DFT results

Calculations on Mg on Sn's site in rutile SnO2 [P42/mnm] (charge +1, spin 3/2, about Cs symmetry, nucleus: Sn with 6 O at 2.02 to 2.20 Å, 2.2 Å from the atom with the most spin, mean of 2 alike) with PBEsol on HSE06 geometries (remark: a lower, rearranged state exists; the ground state is unsure; not a gapped ground state in this method; the isotropic part lacks core polarization) yield an isotropic ¹¹⁹Sn hyperfine coupling a of 62.8 MHz and an axial ¹¹⁹Sn hyperfine coupling b (A∥ = a + 2b) of 1.24 MHz.